DFT results

compound & symmetry & theory & result \\
\hline
Li$_5$N & R$\bar{3}$m, no. 166 & r²SCAN & volumetric mass density 0.83 g cm⁻³; energy above the convex hull of competing phases 42 meV atom⁻¹; cohesive energy 2.37 eV atom⁻¹; total DOS at the Fermi energy 0.23 per eV per atom \\
Zn2VO(AsO4)2 & Cc & r2SCAN+U+rVV10 & volumetric mass density 4.14 g cm⁻³; energy above the convex hull of competing phases 58 meV atom⁻¹ \\
BaSiBi$_2$ & P$\bar{1}$, no. 2 & r²SCAN & volumetric mass density 7.01 g cm⁻³; energy above the convex hull of competing phases 66 meV atom⁻¹; cohesive energy 3.35 eV atom⁻¹; total DOS at the Fermi energy 0.20 per eV per atom \\
ScIn5S4 & Pm & r2SCAN+rVV10 & volumetric mass density 4.90 g cm⁻³; energy above the convex hull of competing phases 41 meV atom⁻¹; cohesive energy 3.84 eV atom⁻¹; total DOS at the Fermi energy 0.11 per eV per atom \\
Th2W2O7 & Fd-3m & r2SCAN+U & volumetric mass density 10.38 g cm⁻³; energy above the convex hull of competing phases 193 meV atom⁻¹ \\
NiTeO3 & P63 & r2SCAN+U & volumetric mass density 5.46 g cm⁻³; energy above the convex hull of competing phases 33 meV atom⁻¹ \\
Rb2NiAs2 & Cmcm & r²SCAN & volumetric mass density 4.34 g cm⁻³; energy above the convex hull of competing phases -27 meV atom⁻¹; cohesive energy 2.89 eV atom⁻¹ \\
SnSr$_3$O$_4$ & I$\bar{4}$3m, no. 217 & r²SCAN & volumetric mass density 5.37 g cm⁻³; energy above the convex hull of competing phases 56 meV atom⁻¹; cohesive energy 5.09 eV atom⁻¹ \\
Ti3As4 & I-43d & r2SCAN+rVV10 & volumetric mass density 6.29 g cm⁻³; cohesive energy 4.57 eV atom⁻¹; total DOS at the Fermi energy 0.283 per eV per atom \\
RuInO$_4$ & R$\bar{3}$m, no. 166 & r²SCAN & volumetric mass density 7.45 g cm⁻³; energy above the convex hull of competing phases 199 meV atom⁻¹; cohesive energy 4.52 eV atom⁻¹; total DOS at the Fermi energy 0.22 per eV per atom \\
AlNi$_2$Ba & C2/m, no. 12 & r²SCAN & volumetric mass density 4.64 g cm⁻³; energy above the convex hull of competing phases 55 meV atom⁻¹; cohesive energy 4.06 eV atom⁻¹; total DOS at the Fermi energy 0.47 per eV per atom \\
TaIn$_2$O$_5$ & Pc, no. 7 & r²SCAN & volumetric mass density 7.43 g cm⁻³; energy above the convex hull of competing phases 42 meV atom⁻¹; cohesive energy 5.69 eV atom⁻¹ \\
WAl$_2$O$_5$ & P2$_1$/c, no. 14 & r²SCAN & volumetric mass density 6.98 g cm⁻³; energy above the convex hull of competing phases 64 meV atom⁻¹; cohesive energy 6.47 eV atom⁻¹; total DOS at the Fermi energy 0.06 per eV per atom \\
Bi$_2$ZnTiO$_6$ (bismuth zinc titanate) & Cm, no. 8 & r2SCAN+D4 & volumetric mass density 6.43 g cm⁻³ \\
Ta$_3$TiC & P2/m, no. 10 & r²SCAN & volumetric mass density 12.96 g cm⁻³; energy above the convex hull of competing phases 90 meV atom⁻¹; cohesive energy 7.59 eV atom⁻¹; total DOS at the Fermi energy 0.82 per eV per atom \\
TaNb2Se5 & P63/mmc & r2SCAN+rVV10 & volumetric mass density 7.49 g cm⁻³; energy above the convex hull of competing phases 96 meV atom⁻¹; cohesive energy 5.34 eV atom⁻¹; total DOS at the Fermi energy 0.17 per eV per atom \\